GGA-PBEsol gives In$_{2}$ScAlN$_{4}$ (space group R3m) (biaxially strained by -0.5% in the (0001) plane) a (0001) out-of-plane strain of 0.244 %.